Computed values

Q: What does r2SCAN+rVV10 give for a surface Hf atom (bonded to 6 O, and to O of the adsorbate; 3.0 Å below the adsorbate-free surface's top heavy atom) beside intact adsorbed H2O2 on amorphous HfO2 with 6.7 OH groups/nm² (adsorbate coverage of 0.84 per nm²) (remark: one small patch, and a learned potential made the glass)?
A: The shortest Hf–O bond is 2.03 Å, the length of the longest hafnium–oxygen bond is 2.38 Å and the substrate–adsorbate bond distance d(Hf–O) is 2.38 Å.